{"compound": "bare (110) face of tungsten", "system": "dichlorobis(cyclopentadienyl)hafnium adsorbed on a full inhibitor layer of aniline (bound by aniline → C6H6N* + ½ H2; 2.0 per nm²), less one molecule per cell,, 1.48 nm² periodic slab model", "method": "r2SCAN+rVV10", "nearest-neighbor distance from the molecule's Cl to surface W [Å]": 2.54, "vertical distance of the precursor's Hf above the undisturbed layer's highest heavy atom [Å]": 0.8, "Bader charge of the adsorbate [e]": -0.49}